Computed values

PBE+D3(BJ) run on Li6MgF8 (space group #225) finished: calculated maximum bandgap in the neighbourhood of the Fermi energy = 8.545 eV, calculated highest occupied to lowest unoccupied eigenvalue gap = 8.545 eV